the gas-phase dissociative ionization e⁻ + SO2F2 → SOF2 + O⁺ + 2 e⁻ by B2GP-PLYP-D3(BJ)//ωB97X-D3(BJ) (remark: not checked against measurements) -> thermochemical threshold energy at 0 K 17.71 eV